Computed values

| Crystal | System | Theory | Remark | Lowest segregation energy relative to the same kind of site in bulk CoSi2 (negative if bound) [eV] |
|---|---|---|---|---|
| Si_Co substitution at the Σ11 (113)[1-10] STGB in CaF2-type CoSi2 | 1.07 solute atoms per nm² | RPBE | not checked against measurements; the solute's site lies off the boundary plane | 0.00 |